Simulation summary

Sr2Ag4GaSn3 (P-4m2); r²SCAN; states at the Fermi level: 0.43 per eV per atom
triclinic C₁₂H₂₆Br₂N₂O₂ (P1̄); r2SCAN+rVV10 shifted to the HSE06 gap; refractive index at long wavelengths: 1.64; electronic permittivity: 2.69; refractive index at 589 nm: 1.66; birefringence at long wavelengths: 0.023; birefringence at 589 nm: 0.025; Abbe number: 55